Simulation summary

When TiRu2Al [P4/mmm, #123] is calculated with optB86b-vdW (remark: doubtful: it includes the strain energy of another functional's geometry), the formation energy from the elements is -0.74 eV per atom.